Relaxed structures from a DFT study of Ga on Sb's site in GaSb (F-43m)

They can include metastable forms and reference structures, such as a clean host or a free molecule. Learned potentials proposed many of the starting structures, and made any amorphous part.

A periodic cell (Ga109Sb107), relaxed in HSE06:
216
Lattice="0.0002 0 -18.3959 18.3976 0 -0.0002 0 -18.3979 0" pbc="T T T"
Ga 0.015 -6.109 -18.379
Ga 12.26 -6.132 -18.394
Ga 15.337 -3.062 -18.376
Sb 1.498 -16.914 -16.904
Sb 7.655 -16.873 -16.872
Sb 13.8 -16.863 -16.861
Sb 4.585 -13.82 -16.877
Sb 10.729 -13.799 -16.865
Sb 16.866 -13.805 -16.866
Sb 1.533 -10.732 -16.868
Sb 7.658 -10.739 -16.867
Sb 13.801 -10.732 -16.864
Sb 4.6 -7.659 -16.863
Sb 10.728 -7.67 -16.862
Sb 16.87 -7.658 -16.864
Sb 1.567 -4.579 -16.866
Sb 7.664 -4.599 -16.86
Sb 13.794 -4.601 -16.858
Sb 4.583 -1.567 -16.878
Sb 10.731 -1.533 -16.864
Sb 16.861 -1.51 -16.852
Ga 0.001 -15.359 -15.351
Ga 18.394 -3.073 -15.35
Ga 3.059 -0.011 -15.364
Ga 6.123 -15.341 -15.34
Ga 12.262 -15.334 -15.333
Ga 3.06 -12.278 -15.342
Ga 9.193 -12.269 -15.336
Ga 15.335 -12.269 -15.334
Ga 0.004 -9.196 -15.333
Ga 6.126 -9.201 -15.337
Ga 12.265 -9.201 -15.333
Ga 3.059 -6.128 -15.33
Ga 9.196 -6.133 -15.332
Ga 15.333 -6.132 -15.33
Ga 6.128 -3.059 -15.334
Ga 12.262 -3.067 -15.327
Ga 9.192 -0.002 -15.335
Ga 15.32 -0.006 -15.32
Sb 4.591 -16.872 -13.807
Sb 10.728 -16.864 -13.8
Sb 16.862 -16.864 -13.795
Sb 1.531 -13.808 -13.806
Sb 7.661 -13.802 -13.802
Sb 13.799 -13.797 -13.799
Sb 4.596 -10.739 -13.805
Sb 10.73 -10.733 -13.799
Sb 16.867 -10.729 -13.8
Sb 1.535 -7.667 -13.795
Sb 7.663 -7.669 -13.8
Sb 13.799 -7.666 -13.796
Sb 4.602 -4.6 -13.798
Sb 10.73 -4.602 -13.796
Sb 16.866 -4.597 -13.798
Sb 1.531 -1.535 -13.807
Sb 7.667 -1.534 -13.796
Sb 13.789 -1.533 -13.787
Ga 3.062 -15.339 -12.27
Ga 9.195 -15.333 -12.268
Ga 15.331 -15.33 -12.264
Ga 6.127 -12.269 -12.27
Ga 12.264 -12.266 -12.266
Ga 18.393 -12.268 -12.268
Ga 3.063 -9.205 -12.269
Ga 9.196 -9.2 -12.268
Ga 15.332 -9.199 -12.265
Ga 0.002 -6.131 -12.267
Ga 6.131 -6.134 -12.267
Ga 12.266 -6.133 -12.264
Ga 3.067 -3.064 -12.273
Ga 9.201 -3.066 -12.263
Ga 15.334 -3.067 -12.265
Ga 0.003 -0.004 -12.27
Ga 6.128 -0.002 -12.271
Ga 12.259 0.001 -12.261
Sb 1.532 -16.866 -10.73
Sb 7.663 -16.864 -10.734
Sb 13.796 -16.861 -10.732
Sb 4.597 -13.799 -10.734
Sb 10.731 -13.797 -10.732
Sb 16.865 -13.794 -10.73
Sb 1.535 -10.73 -10.729
Sb 7.664 -10.734 -10.733
Sb 13.801 -10.73 -10.729
Sb 4.601 -7.671 -10.735
Sb 10.733 -7.665 -10.73
Sb 16.869 -7.662 -10.728
Sb 1.535 -4.596 -10.733
Sb 7.668 -4.602 -10.734
Sb 13.801 -4.597 -10.727
Sb 4.599 -1.533 -10.732
Sb 10.733 -1.533 -10.729
Sb 16.865 -1.531 -10.731
Ga 15.332 -18.394 -9.201
Ga 0 -15.33 -9.199
Ga 6.129 -15.334 -9.201
Ga 12.266 -15.329 -9.197
Ga 3.062 -12.267 -9.198
Ga 9.197 -12.266 -9.2
Ga 15.332 -12.261 -9.194
Ga 6.13 -9.202 -9.198
Ga 12.265 -9.198 -9.198
Ga 18.396 -9.193 -9.19
Ga 3.069 -6.133 -9.204
Ga 9.199 -6.133 -9.198
Ga 15.334 -6.13 -9.196
Ga 0.01 -3.057 -9.199
Ga 6.137 -3.067 -9.203
Ga 12.267 -3.065 -9.196
Ga 3.067 -0.002 -9.197
Ga 9.201 0.001 -9.203
Sb 4.601 -16.863 -7.664
Sb 10.731 -16.862 -7.666
Sb 16.862 -16.86 -7.67
Sb 1.533 -13.796 -7.666
Sb 7.664 -13.797 -7.664
Sb 13.8 -13.794 -7.663
Sb 4.598 -10.733 -7.663
Sb 10.734 -10.73 -7.662
Sb 16.871 -10.727 -7.655
Sb 1.542 -7.651 -7.652
Sb 7.667 -7.666 -7.664
Sb 13.805 -7.66 -7.658
Sb 4.605 -4.602 -7.672
Sb 10.736 -4.597 -7.662
Sb 16.875 -4.587 -7.657
Sb 1.537 -1.528 -7.653
Sb 7.675 -1.534 -7.674
Sb 13.801 -1.526 -7.663
Ga 0.001 -18.378 -6.129
Ga 12.263 -18.395 -6.131
Ga 3.058 -15.337 -6.133
Ga 9.199 -15.331 -6.132
Ga 15.333 -15.33 -6.13
Ga 0.002 -12.27 -6.123
Ga 6.129 -12.269 -6.129
Ga 12.269 -12.261 -6.131
Ga 3.067 -9.198 -6.124
Ga 9.198 -9.199 -6.132
Ga 15.338 -9.19 -6.125
Ga 0.007 -6.107 -6.113
Ga 6.133 -6.133 -6.131
Ga 12.268 -6.13 -6.129
Ga 3.087 -3.064 -6.13
Ga 9.198 -3.067 -6.13
Ga 15.334 -3.06 -6.13
Ga 6.142 -0.006 -6.144
Sb 1.558 -16.878 -4.589
Sb 7.666 -16.866 -4.6
Sb 13.794 -16.86 -4.601
Sb 4.596 -13.805 -4.597
Sb 10.733 -13.794 -4.598
Sb 16.87 -13.806 -4.593
Sb 1.535 -10.732 -4.593
Sb 7.663 -10.73 -4.596
Sb 13.808 -10.727 -4.592
Sb 4.599 -7.659 -4.594
Sb 10.735 -7.662 -4.594
Sb 16.881 -7.65 -4.583
Sb 1.548 -4.551 -4.558
Sb 7.665 -4.597 -4.597
Sb 13.806 -4.587 -4.588
Sb 4.609 -1.512 -4.603
Sb 10.732 -1.531 -4.598
Sb 16.88 -1.519 -4.585
Ga 15.337 -18.378 -3.064
Ga 6.108 -15.362 -3.065
Ga 18.395 -15.364 -3.068
Ga 12.265 -15.331 -3.066
Ga 3.063 -12.275 -3.061
Ga 9.194 -12.269 -3.07
Ga 15.34 -12.27 -3.064
Ga 0.013 -9.194 -3.053
Ga 6.13 -9.196 -3.062
Ga 12.274 -9.193 -3.068
Ga 3.084 -6.11 -3.052
Ga 9.196 -6.131 -3.065
Ga 15.353 -6.105 -3.06
Ga 6.113 -3.074 -3.07
Ga 12.265 -3.057 -3.056
Ga 9.192 -0.005 -3.062
Ga 0.067 -2.948 -3.008
Ga 2.936 -0.16 -3.034
Sb 4.552 -16.919 -1.566
Sb 10.732 -16.866 -1.534
Sb 16.875 -16.878 -1.506
Sb 1.529 -13.814 -1.537
Sb 7.655 -13.81 -1.535
Sb 13.797 -13.796 -1.533
Sb 4.594 -10.732 -1.533
Sb 10.734 -10.73 -1.531
Sb 16.87 -10.732 -1.532
Sb 7.667 -7.667 -1.531
Sb 13.813 -7.65 -1.525
Sb 1.539 -7.648 -1.527
Sb 4.595 -4.58 -1.5
Sb 10.73 -4.596 -1.531
Sb 16.91 -4.547 -1.52
Ga 1.587 -1.496 -1.473
Sb 7.655 -1.535 -1.535
Sb 13.81 -1.528 -1.529
Ga 2.957 -2.978 -0.11
Ga 0.036 -0.155 -0.126
Ga 3.048 -15.38 -0.016
Ga 9.192 -15.339 -0.005
Ga 15.33 -15.337 -0.009
Ga 0.005 -12.275 -0.003
Ga 6.12 -12.278 -0.006
Ga 12.265 -12.267 -0.004
Ga 3.067 -9.192 0.001
Ga 9.194 -9.204 -0.004
Ga 15.34 -9.198 0.001
Ga 6.132 -6.128 -0.007
Ga 9.19 -3.064 0
Ga 6.097 -0.012 -0.007
Ga 12.267 -0.002 0.001

A periodic cell (Ga109Sb107, charge -2), relaxed in HSE06:
216
Lattice="0.0002 0 -18.3959 18.3976 0 -0.0002 0 -18.3979 0" pbc="T T T"
Ga 6.099 -18.393 -18.393
Ga 3.07 -15.364 -18.392
Ga 18.392 -6.1 -18.393
Ga 15.364 -3.07 -18.393
Sb 1.502 -16.885 -16.886
Sb 7.66 -16.869 -16.869
Sb 13.806 -16.866 -16.865
Sb 4.594 -13.803 -16.869
Sb 10.733 -13.799 -16.864
Sb 16.866 -13.807 -16.865
Sb 1.532 -10.731 -16.868
Sb 7.663 -10.729 -16.865
Sb 13.799 -10.733 -16.864
Sb 4.595 -7.654 -16.868
Sb 10.729 -7.664 -16.865
Sb 16.868 -7.66 -16.869
Sb 1.559 -4.572 -16.89
Sb 7.654 -4.595 -16.868
Sb 13.803 -4.594 -16.869
Sb 4.572 -1.56 -16.89
Sb 10.73 -1.533 -16.868
Sb 16.884 -1.502 -16.886
Ga 3.069 -18.393 -15.363
Ga 18.392 -3.069 -15.363
Ga 0.019 -15.342 -15.339
Ga 6.13 -15.334 -15.332
Ga 12.27 -15.338 -15.335
Ga 3.067 -12.267 -15.334
Ga 9.197 -12.266 -15.333
Ga 15.337 -12.271 -15.335
Ga -0.002 -9.197 -15.333
Ga 6.125 -9.192 -15.338
Ga 12.265 -9.198 -15.333
Ga 3.044 -6.119 -15.344
Ga 9.191 -6.125 -15.338
Ga 15.333 -6.131 -15.333
Ga 12.266 -3.067 -15.334
Ga 6.118 -3.044 -15.344
Ga 9.196 0.001 -15.333
Ga 15.341 -0.019 -15.339
Sb 4.594 -16.869 -13.803
Sb 10.733 -16.865 -13.799
Sb 16.866 -16.867 -13.805
Sb 1.532 -13.796 -13.796
Sb 7.664 -13.799 -13.799
Sb 13.8 -13.801 -13.799
Sb 4.598 -10.729 -13.8
Sb 10.731 -10.732 -13.799
Sb 16.864 -10.733 -13.799
Sb 1.532 -7.665 -13.798
Sb 7.661 -7.662 -13.801
Sb 13.798 -7.665 -13.799
Sb 4.595 -4.595 -13.809
Sb 10.729 -4.598 -13.8
Sb 16.868 -4.594 -13.803
Sb 1.531 -1.532 -13.819
Sb 7.664 -1.533 -13.798
Sb 13.795 -1.533 -13.796
Ga 3.067 -15.335 -12.266
Ga 9.198 -15.333 -12.265
Ga 15.337 -15.338 -12.268
Ga 0.002 -12.266 -12.263
Ga 6.13 -12.266 -12.266
Ga 12.267 -12.267 -12.266
Ga 3.062 -9.198 -12.266
Ga 9.196 -9.196 -12.267
Ga 15.333 -9.199 -12.265
Ga -0.002 -6.13 -12.266
Ga 6.125 -6.125 -12.271
Ga 12.265 -6.13 -12.266
Ga 3.06 -3.06 -12.276
Ga 9.197 -3.063 -12.266
Ga 15.334 -3.068 -12.266
Ga 0.005 -0.006 -12.274
Ga 6.129 0.001 -12.267
Ga 12.266 -0.002 -12.263
Sb 1.533 -16.868 -10.731
Sb 7.664 -16.865 -10.73
Sb 13.801 -16.866 -10.731
Sb 4.599 -13.799 -10.73
Sb 10.732 -13.8 -10.731
Sb 16.865 -13.801 -10.731
Sb 1.533 -10.732 -10.732
Sb 7.664 -10.732 -10.732
Sb 13.799 -10.733 -10.731
Sb 4.598 -7.664 -10.734
Sb 10.731 -7.665 -10.732
Sb 16.864 -7.665 -10.731
Sb 1.532 -4.595 -10.733
Sb 7.663 -4.598 -10.734
Sb 13.799 -4.599 -10.73
Sb 4.595 -1.533 -10.733
Sb 10.731 -1.533 -10.732
Sb 16.868 -1.533 -10.732
Ga 0 -15.337 -9.193
Ga 6.127 -15.338 -9.193
Ga 12.267 -15.335 -9.196
Ga 3.064 -12.266 -9.197
Ga 9.197 -12.267 -9.196
Ga 15.334 -12.268 -9.196
Ga 0.002 -9.2 -9.197
Ga 6.13 -9.198 -9.198
Ga 12.267 -9.198 -9.196
Ga 3.067 -6.129 -9.197
Ga 9.197 -6.13 -9.198
Ga 15.337 -6.128 -9.193
Ga 0.005 -3.062 -9.187
Ga 6.129 -3.067 -9.197
Ga 12.266 -3.064 -9.197
Ga 3.062 -0.006 -9.187
Ga 9.2 -0.002 -9.198
Ga 15.337 0 -9.193
Sb 4.597 -16.866 -7.658
Sb 10.732 -16.866 -7.663
Sb 16.872 -16.873 -7.656
Sb 1.535 -13.799 -7.665
Sb 7.664 -13.801 -7.663
Sb 13.801 -13.801 -7.663
Sb 4.599 -10.733 -7.665
Sb 10.732 -10.733 -7.664
Sb 16.865 -10.733 -7.663
Sb 1.532 -7.667 -7.668
Sb 7.664 -7.665 -7.665
Sb 13.8 -7.664 -7.663
Sb 4.594 -4.594 -7.661
Sb 10.733 -4.599 -7.665
Sb 16.866 -4.598 -7.658
Sb 7.667 -1.533 -7.668
Sb 13.798 -1.535 -7.666
Sb 1.533 -1.534 -7.646
Ga 3.047 -15.345 -6.119
Ga 9.195 -15.338 -6.126
Ga 15.336 -15.337 -6.127
Ga 0 -12.271 -6.127
Ga 6.127 -12.271 -6.126
Ga 12.267 -12.268 -6.13
Ga 3.067 -9.197 -6.129
Ga 9.198 -9.199 -6.131
Ga 15.337 -9.196 -6.126
Ga 0.019 -6.124 -6.122
Ga 6.13 -6.131 -6.13
Ga 12.27 -6.128 -6.127
Ga 3.07 -3.07 -6.1
Ga 9.197 -3.068 -6.129
Ga 15.344 -3.048 -6.12
Ga 0 -0.001 -6.094
Ga 6.123 -0.019 -6.122
Ga 12.27 0 -6.127
Sb 1.568 -16.891 -4.573
Sb 7.657 -16.867 -4.598
Sb 13.807 -16.873 -4.592
Sb 4.597 -13.807 -4.598
Sb 10.732 -13.801 -4.598
Sb 16.872 -13.808 -4.592
Sb 1.533 -10.732 -4.596
Sb 7.664 -10.733 -4.599
Sb 13.801 -10.733 -4.598
Sb 4.594 -7.66 -4.595
Sb 10.732 -7.665 -4.599
Sb 16.866 -7.658 -4.598
Sb 1.502 -4.577 -4.58
Sb 7.659 -4.594 -4.596
Sb 13.806 -4.598 -4.598
Sb 16.89 -1.568 -4.574
Sb 4.577 -1.502 -4.58
Sb 10.732 -1.533 -4.596
Ga 0 -15.37 -3.066
Ga 12.27 -15.337 -3.066
Ga 3.062 -12.277 -3.061
Ga 9.2 -12.266 -3.065
Ga 15.337 -12.271 -3.066
Ga 0.005 -9.189 -3.061
Ga 6.129 -9.197 -3.068
Ga 12.266 -9.2 -3.065
Ga 3.069 -6.1 -3.071
Ga 9.196 -6.13 -3.068
Ga 6.099 -3.069 -3.071
Ga 12.276 -3.062 -3.061
Ga 9.189 -0.006 -3.061
Ga 15.369 -0.001 -3.066
Ga 6.123 -15.342 -3.047
Ga 15.341 -6.124 -3.047
Ga 0.128 -2.948 -2.938
Ga 2.948 -0.129 -2.938
Sb 4.577 -16.884 -1.564
Sb 16.883 -4.577 -1.565
Sb 10.731 -16.868 -1.533
Sb 16.89 -16.891 -1.499
Sb 1.533 -13.818 -1.533
Sb 7.667 -13.796 -1.534
Sb 13.798 -13.799 -1.532
Sb 4.595 -10.731 -1.534
Sb 10.731 -10.732 -1.533
Sb 16.867 -10.732 -1.533
Sb 7.664 -7.665 -1.534
Sb 13.795 -7.667 -1.534
Sb 1.531 -7.644 -1.535
Sb 4.572 -4.572 -1.507
Sb 10.73 -4.595 -1.534
Ga 1.526 -1.527 -1.54
Sb 7.644 -1.532 -1.535
Sb 13.817 -1.534 -1.533
Ga 2.936 -2.937 -0.13
Ga 0.128 -0.129 -0.118
Ga 9.197 -15.335 0.001
Ga 15.344 -15.345 -0.019
Ga 0.005 -12.277 -0.005
Ga 6.129 -12.267 0
Ga 12.266 -12.266 -0.003
Ga 3.06 -9.187 -0.007
Ga 9.197 -9.198 -0.004
Ga 15.334 -9.197 0.001
Ga 6.118 -6.119 -0.023
Ga 12.266 -6.129 0
Ga 9.187 -3.06 -0.007
Ga 12.276 -0.006 -0.005
